Simulation summary

| Compound | Symmetry | Case | Theory | Remark | Result |
|---|---|---|---|---|---|
| SrNiAs₂ | C2/c | Ge-on-As substitution (4-fold site), 1-in-16 replacement | PET-OMat-S (machine-learned potential) | - | substitution energy 0.33 eV |
| Ga4Se3S | Cm | - | LDA | - | volume 22.9 Å³/atom |
| TiRu2Si | - | (110) film, about 15 Å thick | r2SCAN | - | work function 4.32 eV |
| RhCoCuAl₃ | Amm2 | (010) surface plane, film thickness 8.3 Å | HSE06 | - | calculated band gap 0.00 eV |
| Rh₅PtAl₆ | Cmmm | neutral Al monovacancy (next to 6 Al, 1 Pt and 7 Rh), supercell size: 36 atoms | vdW-DF | - | density of states within about 0.4 eV of the Fermi level 0.282 states/eV per atom |
| PdAuAgSn₂ | P3m1 | - | PBEsol+DMFT | - | largest lasting moment of a d shell in the paramagnet 0.014 μB; largest instantaneous moment of a d shell 0.677 μB; mass enhancement of the quasiparticles 1.005 |
| Ge₆S₃SeTe₂ | P1 | neutral antisite Ge on the S sublattice (5-fold site), supercell size: 24 atoms | HSE06 | - | calculated widest gap near the Fermi level 0.211 eV; calculated gap between filled and empty levels 0.000 eV |
| Sc₃In₂Se₆ | C2/m | (010) surface plane, film thickness 11.5 Å | HSEsol | doubtful: it includes the strain energy of another functional's geometry | surface energy 0.79 J/m2 |
| Ba₂NF | R3̄m | (101̄0) surface plane, film thickness 10.2 Å | LDA | - | ionization potential 0.62 eV |
| ordered Sn₀.₅Ge₀.₅ | P3m1 | neutral Sn interstitial, supercell size: 36 atoms | PBEsol | - | largest shift of a host atom 2.393 Å |
| LaCu₂Sb₂Se₂O₄ | I4/mmm | Li-on-Cu substitution, 1-in-8 replacement | rVV10 | - | density of states within about 0.4 eV of the Fermi level 0.308 states/eV per atom |
| BaInCrF₆ | P3m1 | neutral In interstitial, supercell size: 54 atoms | DD-r2SCANH | - | calculated widest gap near the Fermi level 3.925 eV; calculated gap between filled and empty levels 3.925 eV; net spin moment of the cell 19 μB; largest spin moment on one atom 3.680 μB |
| Y₂Pt₄Ge₃Si | P4̄m2 | neutral H interstitial, supercell size: 30 atoms | optB88-vdW | - | density of states within about 0.4 eV of the Fermi level 0.389 states/eV per atom |
| KCeSe₄ | P4/nbm | (100) surface plane, film thickness 12.5 Å | HSE06 | - | largest spin moment on one atom 0.966 μB |
| UMn₄P₂ | P4₂/mnm | (001) surface plane, film thickness 3.6 Å | r2SCAN | doubtful | work function 4.39 eV |
| MgLuScB₆ | P6̄m2 | - | PBEsol | - | longitudinal speed of sound in a polycrystal 8.500 km/s; transverse speed of sound in a polycrystal 5.518 km/s; elastic Debye temperature 833.9 K |